| Compound | System | Method | Remark | Result |
|---|---|---|---|---|
| the reaction Ru(CH2CHCHCH2)(PhEt)* → Ru(CH2CHCHCH2)* + PhEt* on Ru(0001) precovered with 7.5 CO per nm² | 1.59 nm² cell, PhEt: ethylbenzene | rev-vdW-DF2 | this method missed its lab check on clean surfaces' barriers | E$_{a}$,app (from the gas-phase reactant) -1.83 eV; change in transition-state energy from the clean surface, with both energies relative to the gas 1.44 eV |
| CH$_{3}$CH(CH$_{3}$)OH* → CH$_{3}$CH(CH$_{3}$)O* + H* step on the (111) facet of Rh precovered with 1.3 hfac per nm² | 1.57 nm² cell, hfac: hexafluoroacetylacetonate | r2SCAN+rVV10//rev-vdW-DF2 | the same calculation in rev-vdW-DF2 missed its lab check on clean surfaces' barriers; the barrier may be too high, as the path starts above the reactants' lowest state; any barrier to entering the layer is left out; the slab's lower magnetic state isn't used | E$_{a}$,app (from the gas-phase reactant) -0.35 eV |
| MoF$_{6}$* dissociation to MoF$_{5}$* + F* on O/Mo(321) with 10.8 O atoms/nm² | 1.11 nm² cell | RPBE//rev-vdW-DF2 | the layer rearranges into a higher form than its reference, and a lower one may exist; further bonds break past the saddle | E$_{a}$,app (from the gas-phase reactant) -0.04 eV |